1. α-Al2O3 in R-3c, Mg on Al's site next to N on O's site, charge +1, spin 1/2, about C1 symmetry, nucleus: Al with 5 O at 1.86 to 1.96 Å and 1 N at 2.06 Å, 2.06 Å from the atom with the most spin: r²SCAN on HSE06 geometries ²⁷Al nuclear quadrupole coupling constant (NQCC) 3.99 MHz, spin-up minus spin-down electron count in the atom's Voronoi cell -0.003 electrons
2. baddeleyite-type HfO<sub>2</sub>, lanthanum–tungsten defect pair (La<sub>Hf</sub>–W<sub>Hf</sub>), charge +2, spin 1/2, about C1 symmetry, nucleus: Hf with 7 O at 2.01 to 2.56 Å, 2.56 Å from the atom with the most spin: r²SCAN on HSE06 geometries spin-up minus spin-down electron count in the atom's Voronoi cell -0.012 electrons
3. OH-terminated α-cristobalite SiO<sub>2</sub>(101) with 4.9 single Si-OH groups per nm², band of the Si-O stretch of OH bonded to Si (mixed with the bend of OH bonded to Si; motion of the slab's own bonds; 8 modes per cell) at the reacting site before the step O-H* + HfBr4 → O-HfBr3* + HBr, 1.6 nm² supercell: GGA-PBEsol (remark: not checked against measurements) surface-normal component of the infrared intensity per cell 510 km/mol
4. saddle-point configuration for an inward O hop at the W(110) surface, most weakly bound O adatom at a coverage of 5.3 atoms/nm² (3 per cell), the rest remaining adsorbed, between its most stable surface site and its most stable subsurface site within 2.15 Å of the surface: rev-vdW-DF2 (remark: the saddle leads to a state with another adatom moved) height h of O above the top atoms of the bare surface -0.71 Å, distance from the oxygen atom to its nearest tungsten neighbor 1.98 Å, distance between O and its nearest O neighbour in the adsorbed layer 2.63 Å, atoms-in-molecules (AIM) charge of oxygen -1.22 e
5. the reaction MoO2(acac)2* → MoO2(acac)* + acac* on Mo(321), acac: acetylacetonate: RPBE//rev-vdW-DF2 (remark: this method puts whole depositions too far uphill) energy of reaction with all species adsorbed separately -1.48 eV
6. uncoated TiN(100) substrate, ordered monolayer of the carboxylic acid C7HF5O2 (R-COOH → RCOO* + ½ H2, R = pentafluorophenyl), 3.74 molecules/nm², 2 per cell: optB88-vdW on rev-vdW-DF2 geometries (remark: this kind of calculation missed its lab check; such changes were mostly too negative; noisy by about 0.05 eV) overlayer-induced change in work function ΔW 1.75 eV
7. bare AlN (10-10) substrate, surface Al atom (bonded to 3 N, and to C of the adsorbate; level with the adsorbate-free surface's top heavy atom) beside intact adsorbed GaEt3, adsorption density 1.08 nm⁻²: PBEsol ΔSCF on r²SCAN+rVV10 geometries (remark: its lab check passed, but had no case like this; its calibration, in a metal, may not carry over; at best metastable, as a reacted form is lower) Al 2p3/2 binding energy (referenced to the vacuum level of the adsorbate-free surface, calibrated to one measured line) 78.02 eV
8. (111) face of bare nickel, ordered monolayer of the phosphonic acid C18H39O3P (R-PO(OH)2 → RPO3H* + ½ H2, R = octadecyl), 3.21 molecules/nm², 1 per cell: r²SCAN+rVV10 on rev-vdW-DF2 geometries (remark: this kind of calculation missed its lab check; such changes were mostly too negative) overlayer-induced change in work function ΔW -0.90 eV
9. O3≡Si• dangling bond near the SiO<sub>2</sub>/Si(110) interface, 4.3 Å into the amorphous SiO2 from interface 2, total charge 0, reaction: Si-H + H2O → Si-OH + H2: r²SCAN+rVV10 (remark: one path at one site in one model; may include a change elsewhere in the stack; not checked against measurements) reverse energy barrier 2.12 eV
10. NH<sub>3</sub>* → NH<sub>2</sub>* + H* on Cp-precovered Ir(211) (1.6 Cp/nm²), 1.82 nm² surface supercell: rev-vdW-DF2 d<sub>TS</sub>(N-H), breaking bond 1.56 Å, magnitude of the imaginary frequency at the transition state in the rigid-slab approximation 997 cm^-1, net adsorbate charge at the transition state from Bader analysis -0.11 e, zero-point energy contribution to the forward activation barrier -0.22 eV
11. excess nitrogen atom in a-Ir<sub>45</sub>Ta<sub>55</sub>, single model cell, deepest site, distances to Ta of 2.08, 2.12, 2.18, 2.23, 2.31, 2.48 Å, excluding zero-point vibrations: PBEsol on rescaled r²SCAN geometries (remark: not checked against measurements; a learned potential made the glass) solution energy E<sub>sol</sub> at the lowest-energy site (per atom, referenced to N<sub>2</sub> gas) -2.91 eV
12. mono-I-terminated Si(100)-(2×1) (one I bonded to each dimer atom), etch step (*Si)2(*SiI)SiI + I(g) → Si-I-Si, with the radical bridging the two atoms whose bond has parted (I• breaking the Si-Si back bond), surface unit cell of 1.18 nm²: r²SCAN+rVV10 (remark: not checked against measurements; includes the strain of a crowded layer; other bonds change too; the product isn't quite the equation's; without the halogen atom's spin-orbit coupling) reaction energy relative to the separated reactants, at the most favorable site found 0.80 eV
13. reaction RhCp(CO)2(g) + 11/12 O3(g) → Rh(s) + 3/4 CpH(g) + 5/4 CO2(g) + 2 CO(g) + 1/4 H2O(g): ωB97M-V with measured sublimation enthalpies (remark: this method missed its lab check) change in enthalpy on reaction, ΔH, at 298 K -7.40 eV
14. h-BN, carbon–magnesium defect pair (C<sub>B</sub>–Mg<sub>B</sub>), at the measured lattice, charge +1, spin 1/2, about C1 symmetry, nucleus: B with 3 N at 1.43 to 1.46 Å, 1.43 Å from the atom with the most spin: HSE06 (remark: in a test radical the isotropic part was over 25% off the all-electron value) smallest-magnitude principal value of the ¹¹B hyperfine tensor 1.61 MHz, middle ¹¹B hyperfine tensor eigenvalue (ordered by magnitude) -12.6 MHz, largest-magnitude principal value of A(¹¹B) -15.6 MHz, core contribution to A<sub>iso</sub>(¹¹B) -0.15 MHz
15. TaN in P-62m, Mo migration by the interstitial mechanism: r²SCAN Bader charge on Mo at the saddle point 0.63 e, magnetic moment of Mo at the transition state 0 μ_B, relaxation volume at the saddle point 21.9 Å^3, shortest Mo-N interatomic distance at the saddle point 2.08 Å, shortest Mo-Ta interatomic distance at the saddle point 2.26 Å
16. Co(iPr-dad)2 adsorbed on Co/Si-terminated CoSi(100) precovered with 14.1 Si per nm², 1.56 nm² cell, iPr-dad: 1,4-diisopropyl-1,4-diazabutadiene: rev-vdW-DF2 (remark: the surface itself rearranges) d<sub>min</sub>(C–Si), adsorbate C to surface Si 2.03 Å, maximum C–C bond distance in the adsorbate 1.53 Å, d<sub>max</sub>(Co-N) within the adsorbate 1.89 Å, d<sub>max</sub>(C-N) within the adsorbate 1.48 Å
17. 4H-SiC, chlorine–phosphorus defect pair (Cl<sub>C</sub>–P<sub>C</sub>), 4H polytype, charge -1, spin 1/2, on the hexagonal site of C and the quasi-cubic site of C, about C1 symmetry, nucleus: Si with 4 C at 1.88 to 1.89 Å, 2.68 Å from the atom with the most spin: HSE06 (remark: probably depends on the cell's size; rough, as it's sensitive to the k-mesh; the isotropic part lacks core polarization) isotropic ²⁹Si hyperfine parameter A<sub>iso</sub> -37.9 MHz, anisotropic ²⁹Si hyperfine constant b (A∥ = a + 2b) -1.80 MHz
18. monoclinic ZrO2 in P21/c, Hg on Zr's site, charge -1, spin 1/2, about C1 symmetry, nucleus: Hg with 6 O at 2.12 to 2.43 Å, part of the defect, 2.2 Å from the atom with the most spin: DD-PBE0 on HSE06 geometries (remark: this charge is never the stable one) spin-up minus spin-down electron count in the atom's Voronoi cell 0.195 electrons
19. amorphous In2O3, In atom (with a share of the trapped electrons; neighbours O at 2.15, 2.20, 2.22, 2.32 and 2.48 Å; nearest metal In at 2.82 Å; 3.98 Å from the defect) at interstitial H (charge -1; as a hydroxyl; nearest metals In at 2.5 Å, In at 2.6 Å, In at 2.7 Å, In at 2.8 Å and In at 2.9 Å): r²SCAN (remark: a learned potential made the glass; it may ionize in a larger cell; metals trap two of the electrons, and in HSE06 such forms are almost never as stable as charge +1; includes a lasting rearrangement of the glass) n<sub>s</sub>(defect) − n<sub>s</sub>(no defect) within the same atom's sphere 0.08
20. SiOₓ (amorphous, x = 1.75, cell formula Si<sub>40</sub>O<sub>70</sub>), reaction Si-Si + HCl → Si-Cl + H-Si of one molecule with one Si-Si bond, average of 3 typical bonds: rev-vdW-DF2 on r²SCAN+rVV10 geometries (remark: the same calculation in r2SCAN+rVV10 missed its lab check on reaction energies; the glass is a bond-switching model; many such bonds gave no path) reaction energy relative to the gas-phase molecule and the pristine glass (negative = exothermic) 0.42 eV
21. fourth intermediate in the aqueous cleavage of the Ge-O bond of Ge(OH)3-OSiH3 (a cluster model of SiGe's oxide) by oxalic acid, 3 further explicit waters, etchant at 1 mol/L, associative path; at this point: adduct: B3LYP-D4/C-PCM Ge–O(leaving group) distance 1.812 Å
22. HfZrO4 in P21, interstitial Pt, an ordered alloy, with the pure elements as reservoirs: r²SCAN with HSE06 band edges (remark: a lower state may be missing; not checked against measurements) midgap formation energy 6.27 eV, most stable charge state with the Fermi level at midgap 2 e
23. Ru in P63/mmc, randomly placed Re atoms on Ru sites, 6.2 per 100 lattice sites, atoms at rest, averaged over directions: r²SCAN + Kubo-Greenwood on PBEsol geometries residual resistivity ρ<sub>0</sub> 3.7 μΩ-cm, specific residual resistivity of the defects ρ<sub>0</sub>/c 0.59 μΩ cm per % of sites
24. non-crystalline In-Ga oxide of metal composition In:Ga = 1:1, O atom (bonded to 3 In and 1 Ga; to 2 In and 1 Ga without the defect; 2.74 Å from the defect) at interstitial H (charge -1; as H on metal; nearest metals In at 1.8 Å, In at 2.0 Å, Ga at 3.1 Å, Ga at 3.5 Å and Ga at 3.7 Å): r²SCAN (remark: not checked against measurements; a learned potential made the glass; usually not the lowest form at this charge; without the cell's charged background, about 0.2 eV higher per unit of positive charge; with the core hole its sign may differ) initial-state contribution to the O 1s binding energy shift from the average over O atoms in the defect-free film 0.29 eV, O 1s binding energy shift without final-state effects, relative to the same atom in the absence of the defect 0.08 eV
25. calcium fluoride CaF<sub>2</sub> in Fm-3m, interstitial fluorine (F<sub>i</sub>), total magnetic moment 0 μB for q = +1 and 1 μB for q = 0: HISS (remark: the spin is unsure; may be a broken-symmetry spin state; one vibration describes it poorly; such values missed their lab check) Huang–Rhys factor S for relaxation in charge state +1 from the geometry of charge state 0 65, effective harmonic phonon energy of the q = +1 potential energy curve in the +1/0 configuration coordinate diagram 26 meV, Huang–Rhys factor S for relaxation in charge state 0 from the geometry of charge state +1 110, effective harmonic phonon energy of the q = 0 potential energy curve in the +1/0 configuration coordinate diagram 25 meV, FWHM at 0 K of the luminescence from electron capture by a centre of charge +1 0.56 eV
26. Si at the Hf site near the interface of orthorhombic Hf<sub>0.5</sub>Zr<sub>0.5</sub>O<sub>2</sub>(100) on a-SiO<sub>2</sub>, 6.3 Å deep on the o-Hf<sub>0.5</sub>Zr<sub>0.5</sub>O<sub>2</sub> side of interface 1, site bound to 7 O: HISS (remark: one site in one model; involves a charge at which the stack's own anions bond to each other; the same calculation in HSE06 missed its lab check) (+2/0) charge transition level above the VBM of orthorhombic Hf<sub>0.5</sub>Zr<sub>0.5</sub>O<sub>2</sub> 1.68 eV
27. gas-phase dissociative ionization e⁻ + V(NHMe)4 → V(NHMe)3⁺ + NHMe + 2 e⁻: PBE0-D3(BJ)//ωB97X-D3(BJ) (remark: not checked against measurements) thermochemical threshold E<sub>th</sub>(0 K) 9.24 eV
28. interstitial chlorine in amorphous InGaZnO<sub>4</sub> quenched at 3 K/ps, at a site where it rests at charge -1 as a chloride ion, with Cl bonded to Ga at 2.43 Å, In at 2.60 Å, Zn at 2.71 Å, Fermi level at the conduction band minimum, against ½Cl2: HSE06 (relaxed in HSE06) (remark: a learned potential made the glass; not checked against measurements; one site in one model; includes a lasting rearrangement of the glass) defect formation energy E^f[X^q] for q = -1 -0.79 eV
29. clean rutile TiO<sub>2</sub> (110) surface, ordered monolayer of the alcohol C12H26O (R-OH → RO* + H*, R = dodecyl, H* on a surface anion), 2.61 molecules/nm², 1 per cell: rev-vdW-DF2 (remark: this kind of calculation missed its lab check; sensitive to the slab's thickness; such changes were mostly too negative) vacuum level shift ΔE<sub>vac</sub> on coating, excluding band bending -1.29 eV
30. isolated Mo adatom at the A-type step (square microfacet) of Mg(0001): transition-state theory on r²SCAN+rVV10 (remark: this method missed its lab check on barriers; the adatom is metastable, as it's lower once it enters or rearranges the surface; the prefactor is assumed, and may be tenfold off; only a scale, as the barrier is under 3 kT) step-edge exchange rate per path for adatom descent at 25 °C 5.1e+11 s⁻¹, step-edge exchange rate per path for adatom descent at 100 °C 7e+11 s⁻¹, step-edge exchange rate per path for adatom descent at 250 °C 1e+12 s⁻¹, step-edge exchange rate per path for adatom descent at 400 °C 1.2e+12 s⁻¹
31. the reaction SiH3N(CH3)2* → N(CH3)2* + SiH3* on Si-terminated NbSi2(10-12) precovered with 16.9 Nb per nm², 1.53 nm² cell: harmonic transition-state theory on rev-vdW-DF2 (remark: this method missed its lab check on clean surfaces' barriers; the surface itself rearranges; the layer rearranges into a lower form than its reference; an adsorbed state may be short-lived; it may split as it lands; counts from the reactant's rearranged layer; the layer is metastable; only an estimate, as no saddle converged; may be too fast, as any rise to the separated fragments isn't counted) log10 of the forward rate constant in s⁻¹ at 200 °C 12.8, log10 of the forward rate constant in s⁻¹ at 300 °C 12.8, log10 of the forward rate constant in s⁻¹ at 400 °C 12.8
32. *CH<sub>3</sub>NC(CH<sub>3</sub>)NCH<sub>2</sub> decomposition to *CH<sub>3</sub>NC(CH<sub>3</sub>)N + *CH<sub>2</sub> over the Ni/Si-terminated (010) facet of NiSi (lattice constants b < a < c): rev-vdW-DF2 (remark: not checked against measurements) energy of reaction with all species adsorbed separately -0.15 eV